DFT (r2SCAN) predicts that K2 O3 Pb2 in R32, No. 155 has a formation energy of -1.4 eV atom⁻¹.

hybrid DFT (HSE06) gives H1 P1 Sr1 Zn1 in P4/nmm, No. 129 a formation energy of -0.7 eV atom⁻¹.

r2SCAN+rVV10 predicts that half-Heusler ZrCoBi has a formation energy of -0.4 eV atom⁻¹.

DFT (r2SCAN) gives As1 Na3 Te3 in R3m, No. 160 a formation energy of -0.7 eV atom⁻¹.